Simulation summary

MoRh5In4 (P4/mmm) / r2SCAN / field gradient Vzz (Mo): 4.44 ×10²¹ V/m² / field gradient's asymmetry (Mo): 0.00 / quadrupole coupling size (Mo): 2.36 MHz / highest NQR line (Mo): 0.709 MHz
KAgZrTeSeS (P2_1/m) / r2SCAN+rVV10 / field gradient Vzz (Se): 13.5 ×10²¹ V/m² / field gradient's asymmetry (Se): 0.47 / field gradient Vzz (S): -1.73 ×10²¹ V/m² / field gradient's asymmetry (S): 0.05 / quadrupole coupling size (S): 2.91 MHz / highest NQR line (S): 1.45 MHz